First-principles data

r2SCAN with spin–orbit coupling gives Ru4MnHf5 (#123) a Mn orbital magnetic moment (spin quantization axis along c) of 0.015 μ_B.
r2SCAN+rVV10 gives Cs8Br4Cl3 (#12) a formation energy of -1.98 eV per atom.
r2SCAN with HSE06 band edges gives an Al-on-Ti substitution (AlTi) in ordered Zr0.75Ti0.25O2 (#121) (at the chemical potential limit most favorable to the defect) a midgap formation energy of 0.22 eV.
r2SCAN meta-GGA gives Pd2Ni (#62) a 3d orbital population per Ni atom (occupied states) of 8.6, a centre of gravity of the occupied Ni 3d states with respect to the Fermi energy of -2.25 eV, a 4d orbital population per Pd atom (occupied states) of 9.3 and a centre of gravity of the occupied Pd 4d states with respect to the Fermi energy of -2.88 eV.
r2SCAN meta-GGA gives BaAuZn3 (I4mm) an absolute value of the nuclear quadrupole coupling constant of gold of 137 MHz and a highest nuclear quadrupole resonance frequency of gold of 68.7 MHz.
r2SCAN meta-GGA gives In4AgPt (#123) an EFG Vzz (Pt) of 3.09 ×10²¹ V/m² and a quadrupole asymmetry parameter for platinum of 0.00.
r2SCAN+rVV10 predicts that AuPd3Ba2Sb4 (#115) has an absolute value of the nuclear quadrupole coupling constant of gold of 33.0 MHz and a highest nuclear quadrupole resonance frequency of gold of 16.5 MHz.
r2SCAN meta-GGA gives the 197Au Mössbauer spectrum of In2AuPd9 (#123) an Au quadrupole splitting of 0.14 mm/s, an EFG Vzz (Au) of 1.27 ×10²¹ V/m² and a quadrupole asymmetry parameter for gold of 0.00.
r2SCAN meta-GGA gives the 197Au Mössbauer spectrum of Sn2Au2Ag (#71) an Au quadrupole splitting of 0.63 mm/s, an EFG Vzz (Au) of 5.83 ×10²¹ V/m² and a quadrupole asymmetry parameter for gold of 0.25.
r2SCAN+rVV10 predicts that HgLiRb2Cl5 (#36) has an EFG Vzz (Li) of -0.071 ×10²¹ V/m², an EFG Vzz (Hg) of -20.9 ×10²¹ V/m² and a quadrupole asymmetry parameter for mercury of 0.53.
r2SCAN meta-GGA predicts that the 197Au Mössbauer spectrum of AuPd2Ca5 (#140) has an Au quadrupole splitting of -1.45 mm/s, an EFG Vzz (Au) of -13.7 ×10²¹ V/m² and a quadrupole asymmetry parameter for gold of 0.00.
HSE06 with spin–orbit coupling gives n-type carriers in Ba3AsN (#12) a thermopower S with 1e+18 carriers/cm³ at 600 K of -579 μV/K, a thermopower S with 1e+19 carriers/cm³ at 600 K of -384 μV/K, a thermopower S with 1e+20 carriers/cm³ at 600 K of -209 μV/K and a thermopower S with 1e+21 carriers/cm³ at 600 K of -84 μV/K.